First-principles data

Q: What does PET-OMAD-S (machine-learned potential) give for Al2Nb3W3 [No. 155]?
A: The formation enthalpy is -0.10 eV atom⁻¹.

Q: What does AM05 give for Mn2CoPtNi8 [P2/m]?
A: The electronic density of states near the Fermi level (within about 0.4 eV) is 1.399 states/eV per atom, the spin polarization ratio near the Fermi energy is -20.38 % and the highest spin moment of any atom is 3.153 μ_B.

Q: What does DFT-r2SCAN give for Fe at the Co position (FeCo) in Heusler Co2HfSn (1 out of 16)?
A: The substitution energy E_sub is 0.86 eV.

Task: estimate the DFT-PBEsol result for the (101) surface of GaPt5Zn4 [No. 123] (film 8.4 angstroms in thickness).
Answer: mean nearest-neighbor separation 2.561 Å, distance between the top and bottom atomic planes of the slab 7.954 Å and smallest interatomic separation 2.491 Å

Q: What does DFT-PBEsol give for a neutral In vacancy (VIn) in Ca5Cu2In [No. 69] (supercell size: 32 atoms, reference: pure elements)?
A: The formation energy is 1.73 eV.

Task: estimate the optPBE-vdW result for Al at the Cr position (AlCr) in AlB2-type chromium diboride (x_Al = 12.5%).
Answer: electronic density of states near the Fermi level (within about 0.4 eV) 0.578 states/eV per atom, spin polarization ratio near the Fermi energy 37.77 %, M_tot per cell 8.799 μ_B and highest spin moment of any atom 1.481 μ_B

Q: What does DFT-HSE06 give for Cd at the Zn position (CdZn) in AlCaGaZn2 [No. 119] (1 out of 10)?
A: The electronic density of states near the Fermi level (within about 0.4 eV) is 0.300 states/eV per atom.

Q: What does DFT-PBEsol give for neutral antisite Cu on the Ge sublattice (CuGe) in CaCu2GaGe [No. 44] (25-atom host supercell)?
A: The electronic density of states near the Fermi level (within about 0.4 eV) is 0.420 states/eV per atom.